Simulation summary

PtTiS4 (No. 164), Cl_S (next to 3 Ti), 1 in every 16 substituted by DFT (r2SCAN) (remark: doubtful: it includes the strain energy of another functional's geometry) → substitution energy -0.61 eV
IrMnHf2 (No. 123), Co_Ir, 1 in every 8 substituted by DFT (r2SCAN) → substitution energy 1.21 eV